According to PBE, NbTi2VO8 (Cmm2) has a magnetic moment per atom of 0.2 μB per atom.

At the PBEsol level, Ba2TiSnO6 (Fm-3m) shows a lowest optical phonon frequency at Γ (imaginary shown as negative) of 120.6 cm-1, an average ε∞ of 5.312, a static refractive index n(0) averaged over directions of 2.305 and a Δn (ne − no) of 0.000.